the gas-phase dissociative ionization e⁻ + IrF2Cl2 → IrF2Cl + Cl⁺ + 2 e⁻; r2SCAN-D4//ωB97X-D3(BJ) (remark: not checked against measurements); thermochemical onset at 0 K 16.05 eV
dissociative attachment process e + VCl₃I → Cl + VCl₂I⁻ in the gas phase; PBE0-D3(BJ)//ωB97X-D3(BJ) (remark: not checked against measurements); thermochemical onset at 0 K 0.01 eV
aqueous complexation of the [Ag(H₂O)₅]⁺ cation by the NO₃⁻ anion to produce [Ag(NO₃)(H₂O)₃] + 2 H₂O, ligand, in any protonation state: nitrate; ωB97M-V/SMD//B3LYP-D4 with no outer waters (remark: this method missed its lab check; the method's mean absolute error on like measurements is 8.1 log units; a structure keeps a stray imaginary mode); base-10 logarithm of the binding constant K at 25 °C 1.4; standard reaction free energy ΔG° at 25 °C -8.1 kJ/mol
FeSi-type ruthenium monosilicide, H at the Si position; DD-RSH-CAM (remark: an unsure finite-size correction; a charge may not be stable; a less sure level; this method missed its lab check on levels); zero-phonon energy for electron capture at a centre of charge -2 0.28 eV; lattice reorganization energy λ (e⁻ capture, initial q = -2) 0.06 eV; photoluminescence peak energy for radiative recombination of a conduction-band electron with the defect in charge state -2 0.23 eV; PL band width W(300 K) for electron capture by the -2 state 0.13 eV
bare Si(001) slab with the (2×1) reconstruction, band of the Si-Si stretch of Si bonded to two Cl and two Si (mixed with the motion of the slab's own bonds; the lower in wavenumber of 2 such; one mode per cell) at the reacting site after the step SiCl2(g) → SiCl2* (at the two atoms of one dimer (bare Si and bare Si)), A_cell = 2.4 nm²; r2SCAN+rVV10 (remark: not checked against measurements; this method's intensities are noisy on Si and Ge, and weak ones by twofold or more; the product may have lower forms; less sure, as it couples to atoms that were held); out-of-plane IR intensity per cell 0.4 km/mol
aqueous conversion of [Mn(C3H4N2)(H2O)5]²⁺ (octahedral, sextet, ligand bound by 1 ring N, protonated at ring N) to [Mn(C3H4N2)(H2O)6]²⁺ (pentagonal bipyramidal, sextet, ligand bound by 1 ring N, protonated at ring N), balanced by liquid water; ligand, in any protonation state: imidazole; ωB97M-V/SMD//B3LYP-D4 with no outer waters (remark: not checked against measurements); standard Gibbs energy change at 25 °C 14.5 kJ/mol
gaseous SiF2Br2, name: dibromodifluorosilane; r2SCAN-D4//ωB97X-D3(BJ); adiabatic ionization potential 10.72 eV
tetragonal P42/nmc phase of ZrO₂ with 12.5% Ce on cation sites, the dopants filling neighbouring cation planes one after another, planes normal to the polar phase's c axis, Zr₂₈Ce₄O₆₄ supercell, cell shape and volume relaxed to zero stress; r2SCAN+rVV10; effective coordination number of Ce 7.8; mean Ce bond length 2.304 Å; effective coordination number of Zr 6.6; mean Zr bond length 2.157 Å; effective coordination number of O 3.4; mean O bond length 2.175 Å
gaseous tris(diethylamido)aluminium (Al(NEt2)3), Al atom (bonded to 3 N), isolated-molecule calculation; PBEsol ΔSCF on r2SCAN+rVV10 geometries (remark: its lab check passed, but lacked some of these elements); aluminum 2p3/2 core-electron binding energy shift (ΔCEBE) from Al bonded to 3 Cl in gaseous AlCl₃ -4.03 eV
amorphous SiO₂ with a methylated surface, used as a model of SiOCH, having 2.8 Si-CH₃ and 1.4 OH per square nanometer, (1-ethyl-1,4-cyclohexadiene)(ethylbenzene)ruthenium adsorbed, slab cell with a surface area of 1.45 nm²; transition-state theory on rev-vdW-DF2//r2SCAN+rVV10 (remark: not checked against measurements; one patch of a glass that a learned potential made; the slab may have a lower form); Arrhenius E_des for intact molecular desorption at 250 °C 0.66 eV; base-10 logarithm of the rate constant for desorption of the intact molecule in s⁻¹ at 150 °C 10.5; base-10 logarithm of the rate constant for desorption of the intact molecule in s⁻¹ at 250 °C 12.1; base-10 logarithm of the rate constant for desorption of the intact molecule in s⁻¹ at 350 °C 13.1
InGaZnO4 in P2/m, Sn on Ga's site next to a vacancy of Zn, Ga and Zn ordered in rows, charge -1; r²SCAN (remark: such values missed their lab check); oxygen 1s initial-state core-level shift (CLS) in binding energy with respect to the pristine crystal, for the one atom with the lower value among 2 inequivalent types 3.4 Å from the center of the defect -1.14 eV; initial-state ΔE_B(O 1s) w.r.t. perfect crystal (one atom at r = 3.4 Å from defect center, higher-valued of 2 site types at this r) 0.05 eV; initial-state O 1s core-level shift ΔE_B with respect to the perfect crystal for the atom at 3.6 Å from the defect centre -0.51 eV
gas-phase reaction SiF2I2 → SiF2I + I; r2SCAN-D4//PBE0-D3(BJ); molar enthalpy of reaction at 298 K 294.4 kJ/mol
the aqueous conversion of [Ga(CH3N5)(OH)2(H2O)3]⁺ (octahedral, singlet, ligand bound by 1 ring N, protonated at ring N) to [Ga(CH3N5)(OH)2(H2O)2]⁺ (trigonal bipyramidal, singlet, ligand bound by 1 ring N, protonated at ring N), balanced by liquid water; ligand, in any protonation state: 5-aminotetrazolate; r2SCAN-D4/SMD//B3LYP-D4 with no outer waters (remark: not checked against measurements); standard Gibbs energy change at 25 °C -8.0 kJ/mol
gas-phase reaction AsEt3 + H2O → AsEt2(OH) + C2H6; CCSD(T)//PBE0-D3(BJ) (remark: not checked against measurements); reaction enthalpy change, ΔH_rxn (298 K) -17.7 kJ/mol
otherwise clean Si(001)-2×1 in which one Sb atom sits in the nearest like top site that has no bond to the site, reaction H* + H* → H2(g) (recombinative desorption) at the two atoms of one dimer (Si-H and Si-H), lateral cell area of 2.36 nm²; transition-state theory on RPBE//r2SCAN+rVV10 (remark: r2SCAN+rVV10 missed its lab check on barriers); log k (base 10, s⁻¹), 400 °C -4.3; log k (base 10, s⁻¹), 600 °C -0.2; log k (base 10, s⁻¹), 800 °C 2.4; log k (base 10, s⁻¹), 1000 °C 4.1
C substituted for one Ta atom 3.7 Å beneath the N-terminated (101̄1) surface of ε-TaN, C shifts off the site during geometry optimization; BEEF-vdW on rescaled rev-vdW-DF2 geometries (remark: the same calculation in rev-vdW-DF2 missed its lab check on pure metals; metastable, as a structure with a displaced host atom lies over 1 eV lower); reaction energy for C substitution on the Ta site, consuming CH₄(g) and producing 2 H₂(g) and Ta(s) 8.13 eV
W-site Re in free-standing 2H-WSe₂ single layer; HSE06 (remark: a hybrid suits the metal reservoir poorly; a lower bound, as the guest's own compounds aren't counted; not checked against measurements); formation energy of the neutral defect (W-rich, Re from hcp Re) 1.50 eV; formation energy of the neutral defect (Se-rich, Re from hcp Re) -0.45 eV
Se adatom on a freestanding GaSe monolayer; r2SCAN+rVV10 + SOC (remark: the same atoms are lower as another defect; such values missed their lab check); (0/+1) defect level above the top of the valence band -0.02 eV; (0/+1) defect level below the bottom of the conduction band 2.59 eV; ε(+1/0) vs. vacuum -6.08 eV; (-1/0) defect level above the top of the valence band 2.57 eV; (-1/0) defect level below the bottom of the conduction band 0.00 eV; ε(0/-1) vs. vacuum -3.49 eV
an O vacancy with added 2 H near the interface of amorphous HfO2 on amorphous InGaZn4O7, 0.9 Å into the amorphous InGaZn4O7 from interface 2; HSE06 (remark: one site in one model; a nearby site is lower; a lower state of another sort isn't counted; not checked against measurements); E_B (positive = exothermic binding) from 2 atomic H, same charge +1 on both sides of the reaction 4.82 eV
dangling bond on an N atom bonded to two Si, near Si₃N₄/polar-GaN interfaces, 3.3 Å deep in a-Si₃N₄ on Ga-face GaN (0001), interface 1; HSE06 (remark: one site in one model); net spin polarization N↑ − N↓ in charge state 0 1 Bohr magnetons; minimum bond length at the N atom (N–Si bond), charge state 0 1.7 Å; IAO-based partial atomic charge on N at total charge 0 -0.80 e; maximum Hirshfeld spin moment on a single atom (N), charge state 0 0.69 Bohr magnetons
amorphous In-Ga-Zn oxide (In:Ga:Zn = 3:2:1), O atom (bonded to 2 In, 1 Ga and 1 Zn at 2.05 to 2.26 Å), defect-free, quenched sample 1; HSE06 on r2SCAN geometries (remark: such values missed their lab check; a learned potential made the glass); oxygen-17 quadrupolar coupling C_Q -2.75 MHz
reaction SiClI3* → SiClI2* + I* on Si-terminated ZrSi2(021) (axes c < a < b); optB88-vdW//rev-vdW-DF2 (remark: not checked against measurements); reaction energy for separately adsorbed reactants and products -1.72 eV
MoC in P-6m2, Co migration by the vacancy mechanism, on Mo's site, paired with a vacancy of Mo; PBEsol on r2SCAN geometries (remark: not checked against measurements; activation energies built on it missed their lab check); migration barrier within the (001) plane 2.93 eV; upper-bound activation energy for migration in three dimensions 3.40 eV; energy of the highest solute–vacancy exchange transition state above the lowest-energy solute–vacancy pair 2.42 eV
Cu₂O(100) with 5.6 bridging OH/nm² (model of native copper oxide), reaction Ru(cymene)(chd) → Ru(cymene)* + chd (with one of the surface's OH pulled off it and onto the Ru in the product's settled form; Ru(cymene)(chd) = (1,3-cyclohexadiene)(p-cymene)ruthenium), 1.43 nm² slab cell, gas phase at 10 Pa; transition-state theory on optB88-vdW//r2SCAN+rVV10 (remark: r2SCAN+rVV10 missed its lab check on sticking probabilities; a higher saddle may lie on the way; a lower path may exist; crowded by its periodic images; the saddle may be that of another motion; with estimated vibrations); log10 of the site-normalised net rate (s⁻¹) at 150 °C, parallel reactions not considered -16.4; log10 of the site-normalised net rate (s⁻¹) at 250 °C, parallel reactions not considered -13.3; log10 of the site-normalised net rate (s⁻¹) at 350 °C, parallel reactions not considered -11.6; log10 of the site-normalised net rate (s⁻¹) at 450 °C, parallel reactions not considered -10.4